| Formula | System | Method | Remark | Result |
|---|---|---|---|---|
| Ti adatom on freestanding h-BN (monolayer) with a four-atom pore, made by removing one N and its three neighbours, with each of the 6 rim atoms capped by a single H | initial adsorption site, periodic layer of 74 atoms per supercell | HSE06+rVV10 on r2SCAN+rVV10 geometries | - | highest occupied level relative to vacuum on the atom side -3.52 eV; E_LUMO vs. vacuum level on the side with the atom -1.91 eV |
| α-cristobalite SiO2(101) with 4.9 single silanols per nm² | N atom (in C8H23HfN4; bonded to 2 C and Hf; one of 2 alike) of the adsorbed product of the step O-Hf(NEtMe)3* + Me2NNH2 → O-Hf(NEtMe)2(NHNMe2)* + HNEtMe (earlier: Hf(NEtMe)4 binds at O-H and loses NEtMe as HNEtMe), coverage 0.61 per nm² | r2SCAN+rVV10 | the product may have lower forms | shortest N-C bond distance 1.45 angstrom; max. N-C bond distance 1.46 angstrom; internuclear distance of the nitrogen-hafnium bond 2.03 angstrom; perpendicular height above the outermost heavy atom of the adsorbate-free substrate 2.6 angstrom |